First-principles data

An O atom (bonded to 1 In, 1 Ga and 1 Zn; 3.55 Å from the defect) at interstitial H (charge -1; as a hydroxyl; nearest metals Ga at 2.5 Å, In at 2.6 Å, Zn at 2.8 Å, In at 3.0 Å and In at 3.1 Å) in amorphous InGaZnO4 of low density (5.24 g/cm³) was studied in DFT (r2SCAN) (remark: such values missed their lab check; a learned potential made the glass; metals trap two of the electrons, and in HSE06 such forms are almost never as stable as charge +1), where its oxygen-17 quadrupolar coupling C_Q equals 5.96 MHz and its electric field gradient asymmetry parameter equals 0.17.